{"formula": "SrPbSnF6", "sg": "P-1", "xc": "r²SCAN+rVV10", "theoretical density [g/cc]": 5.71, "E_compound − E_competing phases [meV per atom]": 34, "cohesive energy [eV atom⁻¹]": 4.62}
{"formula": "ZnNiF6", "sg": "P2_1/c", "xc": "r²SCAN+rVV10", "theoretical density [g/cc]": 4.46, "E_compound − E_competing phases [meV per atom]": 10, "cohesive energy [eV atom⁻¹]": 3.57}
{"formula": "Ta2RuPtSn2", "sg": "P-4m2", "xc": "r²SCAN", "theoretical density [g/cc]": 12.48, "E_compound − E_competing phases [meV per atom]": 5, "cohesive energy [eV atom⁻¹]": 6.20}
{"formula": "Ca4PtO6", "sg": "R-3c", "xc": "r²SCAN", "theoretical density [g/cc]": 5.34, "E_compound − E_competing phases [meV per atom]": 5, "cohesive energy [eV atom⁻¹]": 5.40}
{"formula": "ThRuP", "sg": "I4_1md", "xc": "r²SCAN", "theoretical density [g/cc]": 10.17, "E_compound − E_competing phases [meV per atom]": 29, "cohesive energy [eV atom⁻¹]": 6.35, "DOS(EF) [per eV per atom]": 0.64}
{"formula": "BaSrCu4", "sg": "P6/mmm", "xc": "r²SCAN", "theoretical density [g/cc]": 5.73, "E_compound − E_competing phases [meV per atom]": 41, "cohesive energy [eV atom⁻¹]": 3.24, "DOS(EF) [per eV per atom]": 0.49}
{"formula": "RaTh2Au2Si4", "sg": "P-6m2", "xc": "GGA-PBE", "theoretical density [g/cc]": 9.27, "cohesive energy [eV atom⁻¹]": 4.92, "DOS(EF) [per eV per atom]": 0.30}
{"formula": "Na2PbF6", "sg": "Immm", "xc": "r²SCAN+rVV10", "theoretical density [g/cc]": 5.37, "cohesive energy [eV atom⁻¹]": 3.78}
{"formula": "Pd2CuAg7", "sg": "Pm", "xc": "r²SCAN", "theoretical density [g/cc]": 10.57, "E_compound − E_competing phases [meV per atom]": 37, "cohesive energy [eV atom⁻¹]": 3.25, "DOS(EF) [per eV per atom]": 0.28}
{"formula": "Ir6Sn5B2", "sg": "P-62m", "xc": "r²SCAN", "theoretical density [g/cc]": 13.68, "E_compound − E_competing phases [meV per atom]": -3, "cohesive energy [eV atom⁻¹]": 5.80, "DOS(EF) [per eV per atom]": 0.19}
{"formula": "CaBiO2Cl", "sg": "Cmcm", "xc": "r²SCAN+rVV10", "theoretical density [g/cc]": 5.78, "E_compound − E_competing phases [meV per atom]": 16, "cohesive energy [eV atom⁻¹]": 4.63}
{"formula": "LaAcTh4", "sg": "P-3m1", "xc": "r²SCAN+rVV10", "theoretical density [g/cc]": 10.62, "E_compound − E_competing phases [meV per atom]": 40, "cohesive energy [eV atom⁻¹]": 5.54, "DOS(EF) [per eV per atom]": 1.24}
{"formula": "YbAgO2", "sg": "R-3m", "xc": "r²SCAN", "theoretical density [g/cc]": 8.23, "E_compound − E_competing phases [meV per atom]": -15, "cohesive energy [eV atom⁻¹]": 4.88}
{"formula": "Y2BrF5", "sg": "P21/c", "xc": "r²SCAN", "theoretical density [g/cc]": 4.81, "E_compound − E_competing phases [meV per atom]": 17, "cohesive energy [eV atom⁻¹]": 5.83}
{"formula": "IrPtGe", "sg": "Pnma", "xc": "r²SCAN", "theoretical density [g/cc]": 15.91, "E_compound − E_competing phases [meV per atom]": 43, "cohesive energy [eV atom⁻¹]": 5.86, "DOS(EF) [per eV per atom]": 0.30}
{"formula": "BaAl2", "sg": "Fd-3m", "xc": "r²SCAN", "theoretical density [g/cc]": 4.13, "E_compound − E_competing phases [meV per atom]": 60, "cohesive energy [eV atom⁻¹]": 3.31, "DOS(EF) [per eV per atom]": 0.52}